Task: estimate the r2SCAN result for TiMoN2(10-10) in P-3m1 (d_slab = 9.8 Å).
Answer: surface energy 2.02 J/m²

Q: What does MACE-MPA-0 (machine-learned potential) give for In4GaAlSb6 in C2?
A: The shear modulus (Hill average) is 16.29 GPa, the Young's modulus (Hill average) is 43.95 GPa and the Poisson's ratio (Hill average) is 0.349.

Task: estimate the PBEsol+D3 result for SrSiO3 in R-3m.
Answer: mean electron effective mass 0.43 electron masses

Q: What does r²SCAN+rVV10 give for a neutral K vacancy in K2VFCl4 in P4/mmm (32-atom cell, from the pure elements) (remark: doubtful: it includes the strain energy of another functional's geometry)?
A: The formation energy is 3.97 eV.